DFT results

| formula | system | method | remark | result |
|---|---|---|---|---|
| adsorbed H2 on the distorted bare c-TaN(100) surface | associative (non-dissociative) adsorption at 0.65 nm⁻² | r2SCAN+rVV10 | the thin slab distorts; the surface is metastable, as it has a lower form | shortest bond from adsorbate H to surface Ta 2.24 Å; largest change in H-H bond length on adsorption 0.022 Å |
| SiH4 adsorbed on bare TaC(100) | coverage 0.78 per nm², intact | r2SCAN+rVV10 | - | shortest bond from adsorbate H to surface Ta 1.97 Å; shortest bond from adsorbate Si to surface C 1.82 Å; largest change in Si-H bond length on adsorption 0.242 Å |